Computed values

- Al substituting for Ni at the asymmetric 35.4° grain boundary (1 -4 1)/(-11 -4 5) (Σ27) in CsCl-type NiAl, lowest arrangement found, 1.92 antisite atoms per nm²: DFT (r2SCAN) (remark: not checked against measurements) mean energy change per antisite atom on segregation from a substitutional site in bulk NiAl (negative if bound) -1.64 eV